Computed values

rev-vdW-DF2 run on α-cristobalite SiO2(101) slab bearing 4.9 single silanols (≡Si-OH) per square nanometer of surface, band of the O-H stretch of weakly hydrogen-bonded OH bonded to Si (one mode per cell) at the reacting site after the step O-Ru(C5H5)(CO)2* + H2O → O-Ru(OH)(CO)2* + CpH (earlier: RuCpEt(CO)2 binds at O-H and loses Et as C2H6), 1.6 nm² surface cell (remark: not checked against measurements; the product may have lower forms) finished: IR band intensity per simulation cell (electric field along the surface normal) = 10 km/mol